Within HSE06, Ag2 Cu1 Ni5 Ru4 (Cm, monoclinic) (Cm configuration, 22% heteroatomic pairs) is found to have a largest atomic spin magnetic moment of 2.005 μ_B.
Li2MnCl4 (I-42m) (+0.8% biaxial strain in the (001) plane) was studied in HSE06, where its largest atomic spin magnetic moment equals 4.292 μ_B.